{"formula": "Co₅Fe₄(310) slab", "sg": "I4/mmm, tetragonal", "xc": "r2SCAN", "surface energy [J/m²]": 2.88}
{"formula": "Zn₂TeSe", "sg": "R3m, rhombohedral", "xc": "AMSET without the carriers' screening of phonons (r2SCAN's bands fitted to HSE06's, with spin-orbit coupling)", "mobility of holes at 600 K by AMSET [cm²/(V s)]": 50, "peak power factor with holes at 600 K by AMSET [μW/(cm K²)]": 7.5, "Seebeck coefficient with 10¹⁹ holes per cm³ at 600 K by AMSET [μV/K]": 287, "peak figure of merit with holes at 600 K for an assumed lattice": 0.35, "mobility of holes at 600 K by AMSET along the second-best axis [cm²/(V s)]": 72, "rate at which polar phonons scatter holes in the pure crystal at 600 K [per ps]": 88.2}